BeMg6Te7 (R3) by WC -> theoretical band gap Eg 2.43 eV